Calculated properties

r2SCAN run on Na₂Ir₂O₇ (space group I4₁md, no. 109) finished: modulus of elasticity in shear = 69 GPa, elastic modulus = 178 GPa
r2SCAN+rVV10 run on Na₂Li₈Cu₁₉ (space group P3̄m1, no. 164) finished: modulus of elasticity in shear = 34 GPa, elastic modulus = 87 GPa
r2SCAN run on CoSc9Al2Ta3Nb9O48 (space group P1) finished: modulus of elasticity in shear = 75 GPa, elastic modulus = 199 GPa
r2SCAN+rVV10 run on TlPb₂Cl₅ (space group P2₁/c, no. 14) finished: modulus of elasticity in shear = 13 GPa, elastic modulus = 34 GPa
r2SCAN run on BaCu₁₁Al₂ (space group Ibam, no. 72) finished: modulus of elasticity in shear = 39 GPa, elastic modulus = 103 GPa
r2SCAN+rVV10 run on Rh₂SnAs (space group Pmn2₁, no. 31) finished: modulus of elasticity in shear = 66 GPa, elastic modulus = 174 GPa
r2SCAN run on LiMnP₃O₉ (space group P2₁2₁2₁, no. 19) finished: modulus of elasticity in shear = 39 GPa, elastic modulus = 100 GPa
r2SCAN+U+rVV10 run on Cu₆GaO₈ (space group Immm, no. 71) finished: modulus of elasticity in shear = 30 GPa, elastic modulus = 85 GPa